DFT results

1. tetragonal (P42/nmc) Hf0.5Zr0.5O2 with Al on 6.25% of the cation sites, Gd on 6.25% of the cation sites and compensating vacancies on 3.12% of the O sites, stress-free, one quasi-random Hf14Zr14Al2Gd2O62 cell: r2SCAN+rVV10 (remark: the tetragonal cell is distorted, and is tetragonal only on average) mean Al charge state from Bader partitioning, positive for electron loss 2.58 e, mean Hf charge state from Bader partitioning, positive for electron loss 2.73 e, mean Zr charge state from Bader partitioning, positive for electron loss 2.69 e, mean Gd charge state from Bader partitioning, positive for electron loss 2.22 e, mean O charge state from Bader partitioning, positive for electron loss -1.38 e
2. layered hexagonal (held flat) AlN, clamped to the wurtzite phase's (0001) plane at -2% biaxial strain: r2SCAN+rVV10 mean Al charge state from Bader partitioning, positive for electron loss 2.53 e, mean N charge state from Bader partitioning, positive for electron loss -2.53 e
3. calcium- and hafnium-codoped wurtzite Al₀.₇₅Sc₀.₂₅N, with 4.17% and 4.17% of cation sites occupied, respectively, unstressed, disorder represented by a single Al₃₂Sc₁₂Hf₂Ca₂N₄₈ quasirandom cell: r2SCAN+rVV10 mean Al charge state from Bader partitioning, positive for electron loss 2.49 e, mean Hf charge state from Bader partitioning, positive for electron loss 2.32 e, mean Sc charge state from Bader partitioning, positive for electron loss 1.88 e, mean Ca charge state from Bader partitioning, positive for electron loss 1.43 e, mean N charge state from Bader partitioning, positive for electron loss -2.29 e
4. wurtzite AlN with Be on 12.5% of the cation sites and Ti on 12.5% of the cation sites, stress-free, one quasi-random Al36Be6Ti6N48 cell: r2SCAN+rVV10 mean Al charge state from Bader partitioning, positive for electron loss 2.50 e, mean Ti charge state from Bader partitioning, positive for electron loss 2.04 e, mean Be charge state from Bader partitioning, positive for electron loss 1.73 e, mean N charge state from Bader partitioning, positive for electron loss -2.35 e
5. zinc-blende-type Al₀.₇₅Sc₀.₂₅N alloyed with Si, with cation-site fractions of 18.8% Si and 6.25% compensating vacancies, unstressed, disorder represented by a single Al₂₄Sc₁₂Si₉N₄₈ quasirandom cell: r2SCAN+rVV10 mean Al charge state from Bader partitioning, positive for electron loss 2.49 e, mean Sc charge state from Bader partitioning, positive for electron loss 1.89 e, mean Si charge state from Bader partitioning, positive for electron loss 3.13 e, mean N charge state from Bader partitioning, positive for electron loss -2.30 e
6. wurtzite AlN alloyed with Gd at 8.33% of the cation sites, (0001) film, +1% biaxial strain, one Al₄₄Gd₄N₄₈ SQS: r2SCAN+rVV10 mean Al charge state from Bader partitioning, positive for electron loss 2.49 e, mean Gd charge state from Bader partitioning, positive for electron loss 1.88 e, mean N charge state from Bader partitioning, positive for electron loss -2.44 e
7. zinc- and titanium-codoped wurtzite AlN, with 16.7% and 16.7% of cation sites occupied, respectively, (0001) film, 0% biaxial strain, one Al₃₂Zn₈Ti₈N₄₈ SQS: r2SCAN+rVV10 mean Al charge state from Bader partitioning, positive for electron loss 2.50 e, mean Zn charge state from Bader partitioning, positive for electron loss 1.11 e, mean Ti charge state from Bader partitioning, positive for electron loss 2.04 e, mean N charge state from Bader partitioning, positive for electron loss -2.19 e
8. In-doped layered hexagonal AlN (33.3% of cation sites, layers held flat), wz (0001) in-plane lattice, ε∥ = -3%, 1 SQS, Al₃₂In₁₆N₄₈: r2SCAN+rVV10 mean Al charge state from Bader partitioning, positive for electron loss 2.49 e, mean In charge state from Bader partitioning, positive for electron loss 1.55 e, mean N charge state from Bader partitioning, positive for electron loss -2.18 e
9. cubic zinc-blende AlN with 4.17% of the cations substituted by Mg and 4.17% by Sn, unstressed, disorder represented by a single Al₄₄Mg₂Sn₂N₄₈ quasirandom cell: r2SCAN+rVV10 mean Al charge state from Bader partitioning, positive for electron loss 2.49 e, mean Sn charge state from Bader partitioning, positive for electron loss 1.99 e, mean Mg charge state from Bader partitioning, positive for electron loss 1.69 e, mean N charge state from Bader partitioning, positive for electron loss -2.44 e
10. layered hexagonal (held flat) AlN with Gd on 25% of the cation sites, stress-free, one quasi-random Al36Gd12N48 cell: r2SCAN+rVV10 mean Al charge state from Bader partitioning, positive for electron loss 2.49 e, mean Gd charge state from Bader partitioning, positive for electron loss 1.86 e, mean N charge state from Bader partitioning, positive for electron loss -2.34 e
11. wurtzite AlN doped with La (16.7% of all cation sites), with the dopants filling adjacent c-planes in sequence, variable-cell relaxation to zero stress, Al₄₀La₈N₄₈ supercell: r2SCAN+rVV10 mean Al charge state from Bader partitioning, positive for electron loss 2.48 e, mean La charge state from Bader partitioning, positive for electron loss 1.69 e, mean N charge state from Bader partitioning, positive for electron loss -2.35 e
12. zinc blende Al0.75Sc0.25N with In on 4.17% of the cation sites, stress-free, one quasi-random Al34Sc12In2N48 cell: r2SCAN+rVV10 mean Al charge state from Bader partitioning, positive for electron loss 2.48 e, mean Sc charge state from Bader partitioning, positive for electron loss 1.87 e, mean In charge state from Bader partitioning, positive for electron loss 1.48 e, mean N charge state from Bader partitioning, positive for electron loss -2.29 e
13. In-doped layered hexagonal Al₀.₇₅Sc₀.₂₅N (16.7% of cation sites, layers held flat), unstressed, disorder represented by a single Al₂₈Sc₁₂In₈N₄₈ quasirandom cell: r2SCAN+rVV10 mean Al charge state from Bader partitioning, positive for electron loss 2.50 e, mean In charge state from Bader partitioning, positive for electron loss 1.62 e, mean Sc charge state from Bader partitioning, positive for electron loss 1.89 e, mean N charge state from Bader partitioning, positive for electron loss -2.20 e
14. ZrO₂:Al (Pca2₁, 6.25% cation-site substitution, 1.56% of O sites vacant for charge balance), (111) film, +2% biaxial strain, one Zr₃₀Al₂O₆₃ SQS: r2SCAN+rVV10 (remark: the polar phase is strongly distorted) mean Al charge state from Bader partitioning, positive for electron loss 2.59 e, mean Zr charge state from Bader partitioning, positive for electron loss 2.69 e, mean O charge state from Bader partitioning, positive for electron loss -1.36 e
15. tetragonal ZrO₂:Al,W (P42/nmc, 12.5% Al and 6.25% W relative to all cations), unstressed, disorder represented by a single Zr₂₆Al₄W₂O₆₄ quasirandom cell: r2SCAN+rVV10 (remark: the tetragonal cell is distorted, and is tetragonal only on average) mean Al charge state from Bader partitioning, positive for electron loss 2.59 e, mean Zr charge state from Bader partitioning, positive for electron loss 2.69 e, mean W charge state from Bader partitioning, positive for electron loss 3.13 e, mean O charge state from Bader partitioning, positive for electron loss -1.35 e
16. wurtzite AlN with Zn on 8.33% of the cation sites and Ti on 8.33% of the cation sites, (0001) film at +2% biaxial strain, one quasi-random Al40Zn4Ti4N48 cell: r2SCAN+rVV10 mean Al charge state from Bader partitioning, positive for electron loss 2.50 e, mean Zn charge state from Bader partitioning, positive for electron loss 1.10 e, mean Ti charge state from Bader partitioning, positive for electron loss 2.05 e, mean N charge state from Bader partitioning, positive for electron loss -2.34 e
17. wz-AlN with Hf and compensating vacancies on 18.8% and 6.25% of the cation lattice sites, respectively, unstressed, disorder represented by a single Al₃₆Hf₉N₄₈ quasirandom cell: r2SCAN+rVV10 mean Al charge state from Bader partitioning, positive for electron loss 2.50 e, mean Hf charge state from Bader partitioning, positive for electron loss 2.35 e, mean N charge state from Bader partitioning, positive for electron loss -2.32 e
18. Y-doped layered hexagonal Al₀.₇₅Sc₀.₂₅N (8.33% of cation sites, layers held flat), wz (0001) in-plane lattice, ε∥ = -2%, 1 SQS, Al₃₂Sc₁₂Y₄N₄₈: r2SCAN+rVV10 mean Al charge state from Bader partitioning, positive for electron loss 2.51 e, mean Y charge state from Bader partitioning, positive for electron loss 1.92 e, mean Sc charge state from Bader partitioning, positive for electron loss 1.85 e, mean N charge state from Bader partitioning, positive for electron loss -2.29 e
19. layered hexagonal (held flat) Al0.67Sc0.33N with Mg on 6.25% of the cation sites and compensating vacancies on 2.08% of the N sites, stress-free, one quasi-random Al29Sc16Mg3N47 cell: r2SCAN+rVV10 mean Al charge state from Bader partitioning, positive for electron loss 2.50 e, mean Sc charge state from Bader partitioning, positive for electron loss 1.87 e, mean Mg charge state from Bader partitioning, positive for electron loss 1.68 e, mean N charge state from Bader partitioning, positive for electron loss -2.29 e
20. wurtzite AlN alloyed with B at 8.33% of the cation sites, unstressed, disorder represented by a single Al₄₄B₄N₄₈ quasirandom cell: r2SCAN+rVV10 mean Al charge state from Bader partitioning, positive for electron loss 2.50 e, mean B charge state from Bader partitioning, positive for electron loss 2.19 e, mean N charge state from Bader partitioning, positive for electron loss -2.47 e
21. wurtzite AlN alloyed with B at 4.17% of the cation sites, unstressed, disorder represented by a single Al₄₆B₂N₄₈ quasirandom cell: r2SCAN+rVV10 mean Al charge state from Bader partitioning, positive for electron loss 2.50 e, mean B charge state from Bader partitioning, positive for electron loss 2.19 e, mean N charge state from Bader partitioning, positive for electron loss -2.49 e
22. magnesium- and silicon-codoped wurtzite Al₀.₆₇Sc₀.₃₃N, with 8.33% and 8.33% of cation sites occupied, respectively, unstressed, disorder represented by a single Al₂₄Sc₁₆Si₄Mg₄N₄₈ quasirandom cell: r2SCAN+rVV10 mean Al charge state from Bader partitioning, positive for electron loss 2.49 e, mean Sc charge state from Bader partitioning, positive for electron loss 1.88 e, mean Si charge state from Bader partitioning, positive for electron loss 3.12 e, mean Mg charge state from Bader partitioning, positive for electron loss 1.69 e, mean N charge state from Bader partitioning, positive for electron loss -2.27 e
23. wurtzite Al₀.₈₃Sc₀.₁₇N alloyed with La at 12.5% of the cation sites, unstressed, disorder represented by a single Al₃₄Sc₈La₆N₄₈ quasirandom cell: r2SCAN+rVV10 mean Al charge state from Bader partitioning, positive for electron loss 2.48 e, mean La charge state from Bader partitioning, positive for electron loss 1.80 e, mean Sc charge state from Bader partitioning, positive for electron loss 1.88 e, mean N charge state from Bader partitioning, positive for electron loss -2.30 e
24. AlN in the flat-layer P6_3/mmc-type hexagonal structure (planarity imposed), with Zn on 8.33% and Si on 8.33% of cation sites, wz (0001) in-plane lattice, ε∥ = 0%, 1 SQS, Al₄₀Zn₄Si₄N₄₈: r2SCAN+rVV10 mean Al charge state from Bader partitioning, positive for electron loss 2.53 e, mean Zn charge state from Bader partitioning, positive for electron loss 1.12 e, mean Si charge state from Bader partitioning, positive for electron loss 3.18 e, mean N charge state from Bader partitioning, positive for electron loss -2.46 e